DFT results

When As4Se3S3 [Cm] is calculated with r²SCAN+rVV10, the atomic volume is 23 Å³ per atom. When copper dissolved at low concentration in Hf₃TaC₃N [Pm-3m] is calculated with r2SCAN, the solution energy of Cu is 2.82 eV, the Cu solution enthalpy at saturation is 2.82 eV, the change in supercell volume due to one Cu atom is -1.3 Å³ and the heat of solution at saturation minus that from the element is 0.00 eV. When a (112)-oriented Ca₂SnTe₃ surface [I4/mmm] is calculated with r2SCAN, the surface formation energy is 0.4 J m⁻². When Sc₃B₅Sb [P-3m1] is calculated with r2SCAN, the formation energy is -0.8 eV/atom.